{"formula": "VNi₂Pt", "sg": "I-4m2, #119", "xc": "r²SCAN", "average imaginary part of the interband relative permittivity (800–2500 nm)": 44}